Computed values

## Sr3Pd2Cu (Pnma)
r2SCAN results
strontium 4d density of states at the Fermi energy per eV per strontium atom: 0.54
palladium 4d density of states at the Fermi energy per eV per palladium atom: 0.12
copper 3d density of states at the Fermi energy per eV per copper atom: 0.089